Calculated properties

Formula & Symmetry & System & Theory & Electron affinity [eV] \\
\hline
SrScCuSeTe$_2$(110) & Cmcm, No. 63 & thickness t = 7.9 Å & TM & 3.63 \\
lanthanum dititanate & - & slab cut parallel to the (110) plane, film thickness ~12 Å, plane indexed on the ordered lattice & LDA+SOC & 2.36 \\
SbSe$_2$ & - & substitutional tellurium on the selenium site (3-fold site) in a sheet, substitution level 1/48 & DFT-PBEsol & 4.06 \\
Li$_4$UO$_5$ (lithium uranium oxide) & I4/m, No. 87 & (110) surface plane, thickness t = 9.5 Å & DFT (r2SCAN) & 3.28 \\